{"compound": "K3Nb2BiO9", "space_group": "P-3m1", "system": "neutral missing K atom (VK) (site 2 of 2), supercell of 30 atoms", "method": "HSE06 hybrid DFT", "calculated max. energy gap near EF [eV]": 2.143, "calculated E_gap (HOMO-LUMO) [eV]": 0.000, "total spin moment per cell [μB]": 1, "largest atomic spin magnetic moment [μB]": 0.195}
{"compound": "TiGa6AlAs8", "space_group": "P1", "system": "far configuration", "method": "HSE06 hybrid DFT", "remark": "doubtful", "calculated max. energy gap near EF [eV]": 0.357}
{"compound": "InGa4Al3P8", "space_group": "P-42m", "system": "Sb substituting for P (next to 1 Al, 2 Ga and 1 In), 1 in 16", "method": "HSE06 hybrid DFT", "calculated max. energy gap near EF [eV]": 1.840, "calculated E_gap (HOMO-LUMO) [eV]": 1.840}
{"compound": "Mg2Zn4S5Te", "space_group": "P3", "system": "In substituting for Mg (4-fold site), 1 in 6", "method": "r2SCANh", "calculated max. energy gap near EF [eV]": 1.824, "calculated E_gap (HOMO-LUMO) [eV]": 0.624, "total spin moment per cell [μB]": 1, "largest atomic spin magnetic moment [μB]": 0.288}
{"compound": "Pb3Cd4S5Se2", "space_group": "P1", "method": "r2SCAN0", "calculated max. energy gap near EF [eV]": 2.158, "calculated E_gap (HOMO-LUMO) [eV]": 2.158}
{"compound": "α-zinc phosphide", "system": "Ga-on-Zn substitution (GaZn) (site 2 of 3), 1/24 substitution", "expt.": "undoped Zn3P2 (tetragonal, P42/nmc): band gap 1.5 eV (direct)", "method": "HSE06 hybrid DFT", "calculated max. energy gap near EF [eV]": 0.583, "calculated E_gap (HOMO-LUMO) [eV]": 0.000}
{"compound": "AgBi2Se3Cl", "space_group": "P21/m", "method": "TASK", "calculated max. energy gap near EF [eV]": 1.209, "calculated E_gap (HOMO-LUMO) [eV]": 1.209}
{"compound": "ordered GaP0.125As0.875", "space_group": "Fmm2", "method": "HSE06 hybrid DFT", "calculated max. energy gap near EF [eV]": 1.534, "calculated E_gap (HOMO-LUMO) [eV]": 1.534}